Computed values

compound, symmetry, case, method, remark, result, experimental value
trigonal aluminum oxide (Al2O3), P-3m1, -, r2SCAN+rVV10, -, crystal density 3.59 g/cm^3; energy relative to competing phases 236 meV per atom; energy of cohesion 6.34 eV per atom, "Al2O3 (hexagonal, R-3c): cohesive energy = 6.342 eV per atom (0 K); Al2O3 (α-Al2O3, R-3c): density = 3.986 g/cm³ (298 K, X-ray density)"
trigonal yttrium zirconium niobium nitride (YZrNbN3), P3m1, -, "r2SCAN+rVV10, from the optical spectrum", -, free-carrier plasma frequency ωp 5.66 eV, -
tetragonal intermetallic KGa3, I-4m2, "gap: HSE06, wavelength: 1550, thickness: 500", "r2SCAN with independent particles and HSE06's gap, where absorption reaches 1 per μm", "by direct transitions alone, 0.10 eV above the indirect gap", absorption onset (α = 1 μm⁻¹) 0.68 eV, -
Rb2LiRhBr6, P-3m1, -, "r2SCAN, of the electrons alone, at long wavelengths", -, birefringence magnitude 0.046; index of refraction 1.899, -
LiBeAs, P4/nmm, -, DD-r2SCANH with spin-orbit coupling, -, calculated electronic band gap 1.82 eV, -
orthorhombic barium cadmium antimonide (Ba2Cd3Sb4), C222, -, "r2SCAN, for the best-conducting or the mean polarisation", -, lowest plasmon energy for the most conductive or the average polarisation 9.83 eV, -
tetragonal intermetallic YCoGa5, P4/mmm, -, DFT-r2SCAN, -, modulus of elasticity in shear 61 GPa; modulus of elasticity in tension 152 GPa, -
cubic calcium germanide (Ca2Ge), Fm-3m, -, DFT-r2SCAN, -, calculated electronic band gap 0.82 eV, -